First-principles data

Q: What does HSE06 hybrid DFT give for Zn3Te2Se in Cc?
A: The calculated bandgap energy is 2.23 eV.